First-principles data

Q: What does HSE06-D3(BJ)//r²SCAN+rVV10 give for the reaction O-H* + WF6 → O-WF5* + HF (first ligand exchange) on dried amorphous SiO2, with strained, exposed Si and 1.4 free OH per nm² (1.45 nm² cell) (remark: not checked against measurements; may bind too strongly, as part of the slab is held; one patch of a glass that a learned potential made)?
A: The adsorption energy before reaction (negative if bound) is -0.57 eV.